Calculated properties

Measurements on BaS (Fm-3m) find a formation enthalpy of -111.2 kcal/mol (291 K). HSE predicts that rock-salt barium monosulfide has a formation energy of -2.31 eV per atom.
r²SCAN+rVV10 gives Rb4NaCuO3 (C2/m) a volume of 24.0 Å³ per atom.
Experimentally, SrO (Fm-3m) has a band gap of 6.0 eV. Experimentally, SrO (NaCl structure, Fm-3m) has a smallest direct gap of 5.79 eV (2 K, at X). HSE gives hexagonal SrO (strontium monoxide) (P6₃/mmc, No. 194) a calculated least direct gap of 4.00 eV and a calculated band gap with spin-orbit coupling of 4.00 eV.
r²SCAN predicts that the (31-1) face of monoclinic ScBO₃ (scandium orthoborate) (C2/c, No. 15) has a surface energy of 0.91 J/m².
r²SCAN gives MgBeSi2O3N2 (P63/mmc) a bulk modulus of 97 GPa.
HSE gives hexagonal MgPt₂O₄(OH)F (P6₃/m, No. 176) a calculated least direct gap of 3.60 eV.
r²SCAN predicts that rhombohedral HfNi₃Cu₂ (R3m, No. 160) has a bulk modulus of 192 GPa.
r²SCAN predicts that tetragonal LaCuOSe (lanthanum copper oxyselenide) (P4/nmm, No. 129) has a shear modulus of 33 GPa and a Young's modulus of 88 GPa.